DFT results

crystal & symmetry & theory & result \\
\hline
monoclinic Mg$_3$Y$_4$Fe$_2$ & P2/m, monoclinic & DFT-LDA & density of states within about 0.2 eV of the Fermi level 1.124 states/eV per atom; spin polarisation near the Fermi level -24.93 %; largest spin moment on one atom 1.450 μB \\
cubic Ti$_3$IrN & Pm-3m, cubic & r²SCAN-L & density of states within about 0.2 eV of the Fermi level 0.734 states/eV per atom \\